DFT results

PBEsol at r2SCAN's lattice predicts that a hydrogen interstitial defect in CdTe (defect charge -1, point group C2v) has a ⟨d(H–Cd)⟩ (defect H, 2 neighbors, 64-site cell, 1 k-point) of 1.948 Å.